DFT results

F-substituted anatase TiO2(101), with 2.6 O/nm² of the initially bare surface replaced by 2 F per O, reaction O(surface) + 2 HF(g) → 2 F(surface) + H2O(g), 1.16 nm² supercell / r2SCAN+rVV10 (remark: not checked against measurements) / mean energy of reaction for building up this coverage from zero: -1.55 eV / mean energy of reaction for raising the coverage from 1.7 per nm² to this value: -1.53 eV
amorphous SiO2 with 4.1×10¹⁴ OH/cm², reaction O-H* + CoCp2 → O-Co(C5H5)* + CpH (CoCp2 = bis(cyclopentadienyl)cobalt) at a full inhibitor layer of (dimethylamino)trimethylsilane (bound by SiMe3(NMe2) + H* → SiC3H9* + C2H7N; 2.8 per nm²), less one molecule per cell,, A = 1.45 nm², P = 10 Pa / transition-state theory on optB88-vdW//r2SCAN+rVV10 (remark: not checked against measurements; one patch of a glass that a learned potential made; the slab has a lower form; with estimated vibrations) / log₁₀ of the net reaction rate per surface site (s⁻¹) at 150 °C, side reactions ignored: -8.5 / log₁₀ of the net reaction rate per surface site (s⁻¹) at 250 °C, side reactions ignored: -7.1 / log₁₀ of the net reaction rate per surface site (s⁻¹) at 350 °C, side reactions ignored: -6.2
4H-CSi, Si_C, 4H polytype, charge +1, spin 1/2, on the quasi-cubic site of C, about C1 symmetry, nucleus: C with 4 Si at 1.87 to 1.91 Å, 3.11 Å from the atom with the most spin, mean of 2 alike / HSE06 hybrid DFT / smallest-magnitude principal value of the ¹³C hyperfine tensor: 3.97 MHz / principal ¹³C hyperfine coupling constant of intermediate magnitude: 4.19 MHz / largest-magnitude principal component of the carbon-13 HFC tensor: 40.5 MHz / core-polarization correction to the ¹³C Fermi-contact hyperfine coupling: -13.8 MHz
the second transition state in the aqueous cleavage of the Si-Cl bond of SiH3-Cl by water, 3 further explicit waters, in pure water, associative path; at this point: Si-Cl breaks and H transfer / ωB97M-V/SMD//B3LYP-D4 / Si–Cl(leaving group) Wiberg bond index: 0.33 / q_IAO(central Si): 0.92 e / IAO-derived partial atomic charge on the Cl being displaced: -0.70 e
TaCl5 adsorbed on hydroxylated monoclinic ZrO2(-111) with 4.5 × 10¹⁴ bridging OH per cm², molecular adsorption, coverage 0.75 nm⁻² / ωB97M-V//r2SCAN+rVV10 (remark: not checked against measurements; a bond of the surface opens) / binding energy to the surface (negative if bound): -3.19 eV
RuF adsorbed on Ru(0001) with a precoverage of 7.9 SiF nm⁻², supercell area of 1.02 nm² / rev-vdW-DF2 (remark: this method missed its lab check on clean surfaces; the layer rearranges into a lower form than its reference; the search may have missed a lower arrangement of the layer) / formation energy (reference species: Ru(s), HF(g), H2(g)): 0.65 eV / ΔE_ads relative to the clean surface (positive = weaker adsorption): 0.40 eV
the gas-phase dissociation Ga(SiMe3)Cl2⁻ → GaCl2⁻ + SiMe3 / ωB97M-V//ωB97X-D3(BJ) (remark: not checked against measurements) / energy change on dissociation at 0 K: 1.25 eV
In-Ga-Zn oxide (amorphous, 3:2:1 metal atomic ratio), Ga atom (bonded to 4 O; 2.60 Å from the defect) at an O vacancy (charge +2; the missing O was bonded to 2 In and 1 Ga; nearest metals In at 2.0 Å, In at 2.4 Å, Ga at 2.6 Å, Ga at 3.0 Å and Ga at 3.4 Å) / HSE06 on r2SCAN geometries (remark: such values missed their lab check; a learned potential made the glass) / C_Q (e²qQ/h) of ⁷¹Ga: 23.2 MHz
gas-phase reaction Si(SiMe3)(NMe2)3 → Si(NMe2)3 + SiMe3 / a collision-limit estimate on PBE0-D3(BJ) (remark: not checked against measurements) / log10 k∞ (s⁻¹), upper bound, 200 °C: -14.6 / log10 k∞ (s⁻¹), upper bound, 300 °C: -8.5 / log10 k∞ (s⁻¹), upper bound, 400 °C: -4.3
an isolated pair of neutral Mg and La atoms, lowest electronic state found, spin-unrestricted / scalar-relativistic PBE0 (remark: unlike r2SCAN's) / difference between the numbers of majority- and minority-spin electrons at 0.7 Å: 3 / difference between the numbers of majority- and minority-spin electrons at 1.2 Å: 3 / difference between the numbers of majority- and minority-spin electrons at 1.6 Å: 1
Mo at an Ta site in a-TaC, site-averaged / RPBE on r2SCAN geometries (remark: not checked against measurements; a learned potential made the glass; sites were chosen for an easy hop of the host's atom) / Eb(solute–V_Ta), neighbouring pair, positive for attraction: -0.15 eV / ΔE‡ for the hop into a neighboring Ta vacancy: 1.37 eV / vacancy-assisted diffusion activation energy measured from the Ta self-diffusion value (difference of migration barriers, less the binding to the vacancy): 0.14 eV
amorphous Si2N2O with 1.7 NH2, 3.4 OH and 3.4 NH per nm², surface N atom (bonded to 3 Si; 2.8 Å below the surface's top heavy atom; one of 6 alike) / HSE06 ΔSCF on r2SCAN+rVV10 geometries (remark: its lab check passed, but had no case like this; one small patch, and a learned potential made the glass; the surface is metastable, as it has a lower form) / N 1s photoelectron peak position on a vacuum-referenced binding-energy scale calibrated with one experimental line: 402.28 eV / N 1s binding energy shift relative to the substrate peak: 0.02 eV
LuNi2Si2 (space group I4/mmm) / r2SCAN + spin-orbit coupling + Boltzmann transport (remark: the same calculation in r2SCAN missed its lab check) / phonon-limited electrical resistivity along a at 373 K: 26.6 μΩ cm / phonon-limited electrical resistivity along c at 373 K: 14.8 μΩ cm / direction-averaged phonon-limited resistivity at 373 K: 21.0 μΩ cm
In-Ga-Zn oxide (amorphous, 1:1:4 metal atomic ratio), Zn atom (bonded to 4 O; 3.62 Å from the defect) at interstitial H (charge -1; as H on metal; nearest metals Zn at 1.7 Å, In at 2.0 Å, Zn at 2.4 Å, Zn at 3.1 Å and Ga at 3.3 Å) / r2SCAN meta-GGA (remark: such values missed their lab check; a learned potential made the glass; usually not the lowest form at this charge) / nuclear quadrupole coupling constant C_Q of ⁶⁷Zn: 27.6 MHz / electric-field-gradient (EFG) asymmetry η: 0.41
the aqueous equilibrium [Ag(H2O)5]⁺ ⇌ [Ag(OH)(H2O)] + 3 H2O + H⁺ / ωB97M-V/C-PCM//B3LYP-D4 with no outer waters and a literature proton hydration energy (remark: the same calculation in ωB97M-V/SMD missed its lab check; a structure keeps a stray imaginary mode) / −log₁₀ Ka (T = 25 °C): 11.6
HCHO adsorbed on Ir(111)-(2×2)-O with 0.25 ML O in fcc hollows, coverage 0.98 per nm², reacted: split into CHO (on Ir and O) and H (on Ir), 1 C-H bond opened / RPBE (remark: not checked against measurements; other products may be lower) / energy of reactive adsorption from the gas phase, negative for exothermic adsorption: -1.54 eV
corundum (Al2O3), nearest-neighbor V_Al–C_Al pair, charge +3, spin 5/2, about C1 symmetry, nucleus: O with 3 Al at 1.89 to 2.00 Å, with the most spin, mean of 3 alike / HSE06 hybrid DFT / smallest-magnitude principal value of the ¹⁷O hyperfine tensor: 12.4 MHz / oxygen-17 hyperfine interaction tensor eigenvalue with the middle absolute value: 13.7 MHz / ¹⁷O principal hyperfine coupling constant (largest in magnitude): -59.1 MHz / core contribution to the ¹⁷O Fermi contact term: 20.8 MHz
In-Ga-Zn oxide (amorphous, 1:1:2 metal atomic ratio), O atom (bonded to 2 Ga and 1 Zn at 1.84 to 2.04 Å), non-defective cell, melt-quench realization 3 / r2SCAN meta-GGA (remark: such values missed their lab check; a learned potential made the glass) / ¹⁷O quadrupolar coupling constant C_Q: 5.01 MHz / electric-field-gradient (EFG) asymmetry η: 0.49
In-Ga-Zn oxide (amorphous, 2:3:1 metal atomic ratio), Zn atom (bonded to 5 O; 3.56 Å from the defect) at an O vacancy (charge +2; the missing O was bonded to 1 In, 2 Ga and 1 Zn; nearest metals Ga at 1.9 Å, Ga at 2.2 Å, Zn at 2.3 Å, In at 2.7 Å and Ga at 3.0 Å) / r2SCAN meta-GGA (remark: not checked against measurements; a learned potential made the glass; without the cell's charged background, about 0.2 eV higher per unit of positive charge; with the core hole its sign may differ) / Zn 1s BE shift (initial state only) vs. mean Zn BE of the defect-free film: 0.46 eV / ΔEB(Zn 1s, initial state) with respect to the same site in the defect-free cell: -0.13 eV
gaseous Al(N(CH3)2)I2 / PBE0-D3(BJ) / Al-N coordination bond length, from central Al to ligand N: 1.758 Å / Al-I coordination bond length, from central Al to ligand I: 2.464 Å / q(Al) from IAO population analysis, central atom: 0.72 e / atoms-in-molecules (AIM) charge of the central Al: 2.26 e
Si(100)-(2×1) passivated with one Cl per dimer atom (two per dimer), etch step (*Ge)SiCl3 + *Ge-Cl → *Ge-*Ge + SiCl4(g) (SiCl4 leaving, with a neighbour's Cl; once the site has reacted with 2 Cl2; Ge in place of three of the site's Si neighbours), 1.18 nm² supercell / RPBE//r2SCAN+rVV10 (remark: not checked against measurements; includes the strain of a crowded layer; other bonds change too) / ΔEr for forming the adsorbed products, before they desorb: -2.82 eV
InGaZnO4 (space group P2/m), Mg on Zn's site next to interstitial O, Ga and Zn ordered in rows, charge +1, spin 1/2, about Cs symmetry, nucleus: O with 1 O at 1.33 Å, 1 Mg at 2.12 Å and 1 In at 2.23 Å, part of the defect and with the most spin, mean of 2 alike / PBEsol on HSE06 geometries (remark: the sign means little, as η is near 1) / nuclear quadrupole coupling constant of ¹⁷O: 12.4 MHz
monoclinic HfO2 (space group P21/c, no. 14), nearest-neighbor H_i–Y_Hf pair, charge 0, C1 symmetry, local vibrational mode: the highest of 2, mainly a stretch of O-H / HSE06 at r2SCAN's lattice / harmonic wavenumber: 3583 cm^-1
amorphous form of Ga2O3, O atom (bonded to 3 Ga; 3.66 Å from the defect) at an O vacancy holding one H (charge +1; as H on metal; the missing O was bonded to 3 Ga; nearest metals Ga at 1.8 Å, Ga at 1.9 Å, Ga at 2.4 Å, Ga at 3.3 Å and Ga at 3.6 Å) / r2SCAN meta-GGA (remark: such values missed their lab check; a learned potential made the glass) / ¹⁷O quadrupolar coupling constant C_Q: 3.88 MHz / electric-field-gradient (EFG) asymmetry η: 0.08